DFT results

According to r2SCAN, ThHgN in P2$_1$/m has a density of 11.11 g/cc, a ΔE vs. competing phases of -55 meV/atom, a cohesive energy (E$_{coh}$) of 5.03 eV/atom and a Fermi-level density of states of 0.32 per eV per atom.
According to r²SCAN+rVV10, the (011) surface of BaIn2Te2S2 in Cccm has a valence band maximum below the vacuum level of 6.0 eV.
According to r2SCAN, IrNi$_3$Dy$_4$ in Pmm2 has an average volume per atom of 20 Å³/atom.
According to HSE06, Nb$_3$O in R$\bar{3}$c has a calculated energy band gap of 0.0 eV.
According to r2SCAN, V$_8$Ca$_7$LiO$_{16}$ in C2/m has a heat of formation of -2.7 eV/atom.
According to r²SCAN+U+rVV10, WZn$_2$O$_4$ in C2/c has a calculated energy band gap of 1.4 eV.
According to r²SCAN, against HSE06's band edges, interstitial P in IrN2 in P21/c has a donor level below the CBM of 0.46 eV and a deepest defect transition level, from the nearer of the VBM and CBM of 0.46 eV.
At the r²SCAN+rVV10 level, interstitial F in Cu3SbTe4 in I-42m shows an E$_{bind}$ (single F interstitial) of 2.41 eV, an effective volume of one added fluorine atom of 3.5 Å³ and a net spin moment change of the simulation cell after inserting one fluorine atom of 0.00 μB.